DFT results

| Formula | Case | Functional | Force on Mo at 137.81 fs (positive back toward the surface) [eV/Å] | Force on Mo at 177.04 fs (positive back toward the surface) [eV/Å] | Force on Mo at 229.35 fs (positive back toward the surface) [eV/Å] |
|---|---|---|---|---|---|
| (110) surface of molybdenum, initially bare, with 3.6 fluorine atoms added per square nanometer | recoil ejection of Mo from the surface, kick along the outward normal to the Mo atom, which has 10 Mo-Mo and 1 Mo-F bonds to the surface and lies 1.43 Å below the highest atom, 0.84 nm² cell at 0 K, one trajectory after a recoil of 8.331 eV | r²SCAN molecular dynamics | 0.99 | 0.56 | 0.28 |